First-principles data

Ca2PdCu3Ga4 in P-4m2 by DFT (r2SCAN) → heat of formation -0.44 eV atom⁻¹
Br2Fe2I6Mn in P-3 by r²SCAN+U+rVV10 → Mn spin moment magnitude (with SOC) 4.55 μB, Fe spin moment magnitude (with SOC) 3.73 μB, Br spin moment magnitude (with SOC) 0.17 μB